Calculated properties

Calculations on monoclinic K4H2ClBr [P2/m] ((001) plane strained biaxially by +1.5%) with HSE06 yield a calculated energy band gap of 4.60 eV.